DFT results

Task: estimate the r²SCAN result for N2YZr (space group R-3m).
Answer: cell volume per atom 13.2 A^3/atom

Q: What does r2SCAN+rVV10 give for BaLi4Mg2 (space group Cmmm)?
A: The cell volume per atom is 28.7 A^3/atom.